Computed values

a-InGaZnO4 model prepared by cooling at 270 K/ps, In atom (bonded to 6 O; 3.06 Å from the defect) at interstitial H (charge -1; as H on metal; nearest metals Zn at 1.6 Å, In at 1.9 Å, Zn at 2.9 Å, In at 3.1 Å and Ga at 3.2 Å) by DFT (r2SCAN) (remark: not checked against measurements; a learned potential made the glass; usually not the lowest form at this charge; without the cell's charged background, about 0.2 eV higher per unit of positive charge; with the core hole its sign may differ) => initial-state In 1s core-level shift (CLS) from the mean In binding energy in the defect-free film -0.02 eV, initial-state In 1s core-level shift (CLS) from the same atom's binding energy in the pristine structure -0.01 eV